formula; space group; theory; result
ZnHgSe2; Pmn21; r2SCAN+rVV10; calculated energy gap 0.3 eV
GaCu2TeS2; Cc; DFT-r2SCAN; B_0 73 GPa
K2NiRh2O6; C2/m; r2SCAN+U; Curie–Weiss temperature 9.5 K
Pd4Sr2GeSb3; P-4m2; DFT-r2SCAN; total DOS at the Fermi energy calculated with SOC 0.53 per eV per atom